Task: estimate the PBEsol result for a neutral Ga monovacancy in ordered GaSb0.25As0.75 (P-43m, cubic) (32-atom cell, chemical potentials of the pure elements).
Answer: formation enthalpy 2.63 eV

Task: estimate the SevenNet-l3i5 (machine-learned potential) result for a neutral As self-interstitial in ordered InSb0.5As0.5 (P-4m2, tetragonal) (32-atom cell, chemical potentials of the pure elements).
Answer: formation enthalpy 1.50 eV

Q: What does PBE give for a neutral vanadium-on-Co antisite in VCoSi (I-4m2, tetragonal) (24-atom supercell, -1% in-plane biaxial strain, (001)-oriented in the ordered crystal's frame, pure-element reservoirs) (remark: doubtful: it includes the strain energy of another functional's geometry)?
A: The formation enthalpy is 4.38 eV.

Q: What does PBEsol give for a neutral Cu-on-Ni antisite in NiCuAl (P3m1, trigonal) (27-atom cell, chemical potentials of the pure elements)?
A: The formation enthalpy is 0.24 eV.

Q: What does PBEsol give for a neutral Mg monovacancy (6-fold site) in Mg2SiGeO6 (Cm, monoclinic) (30-atom cell, chemical potentials of the pure elements) (remark: doubtful: it includes the strain energy of another functional's geometry)?
A: The formation enthalpy is 8.30 eV.

Task: estimate the r²SCAN result for a neutral Al-on-Co antisite in CoAl2O4 spinel (28-atom cell, chemical potentials of the pure elements) (remark: doubtful: it includes the strain energy of another functional's geometry).
Answer: formation enthalpy -2.46 eV

Q: What does PBEsol give for a neutral Se self-interstitial in CdZn5Se5Te (Cm, monoclinic) (36-atom cell, chemical potentials of the pure elements)?
A: The formation enthalpy is 1.73 eV.

Q: What does r²SCAN give for a neutral O vacancy (next to 2 Ge and 1 Sn) in SnGe2SiO8 (Cmmm) (24-atom cell, from the pure elements)?
A: The formation enthalpy is 4.42 eV.

Q: What does r²SCAN give for a neutral N vacancy (next to 6 Nb) in ZrNb3C2N2 (P3m1) (32-atom cell, from the pure elements)?
A: The formation enthalpy is 2.34 eV.

Task: estimate the r²SCAN+D3(BJ) result for a neutral O monovacancy (site 6 of 8) in SnSi2GeO8 (P1, triclinic) (24-atom cell, chemical potentials of the pure elements) (remark: doubtful: it includes the strain energy of another functional's geometry).
Answer: formation enthalpy 4.22 eV

Task: estimate the PBE+D3(BJ) result for a neutral Bi-on-Se antisite in skippenite (Bi2Se2Te) (R-3m, rhombohedral) (35-atom cell, chemical potentials of the pure elements).
Answer: formation enthalpy 1.11 eV

Q: What does PBEsol give for a neutral Ru monovacancy in RuNbO4 (Cmmm, orthorhombic) (24-atom cell, chemical potentials of the pure elements)?
A: The formation enthalpy is 0.84 eV.